Fe₃Ni₅ (Pmm2), biaxial ε∥ = +1%, (001) plane by PET-OMat-S (machine-learned potential) => strain energy per atom 2.328 meV per atom, half-trace of the in-plane stress tensor (compression negative) 3.304 GPa
orthorhombic ZnSiN2 (Pna21), +0.8% biaxial strain in the (010) plane by r2SCAN => strain energy per atom 1.688 meV per atom, half-trace of the in-plane stress tensor (compression negative) 3.358 GPa